| compound | symmetry | case | method | lattice thermal conductivity [W m⁻¹ K⁻¹] | isotopically pure lattice thermal conductivity [W m⁻¹ K⁻¹] | lattice thermal conductivity at a crystallite size of 100 nm [W m⁻¹ K⁻¹] | lattice thermal diffusivity [mm²/s] | constant-volume volumetric heat capacity ρc_v [MJ/(m³ K)] | specific-heat-weighted anharmonic phonon linewidth in percent of frequency |
|---|---|---|---|---|---|---|---|---|---|
| Cu2InAlSeS3 | P1 | T/K = 300 | r2SCAN | 5.6 | 5.6 | 2.3 | 3.1 | 1.83 | 3.5 |
| tin vanadium oxide (SnVO4) | Cmmm | T/K = 600 | r²SCAN+U | 10 | 10 | 7.9 | 2.9 | 3.47 | 3.9 |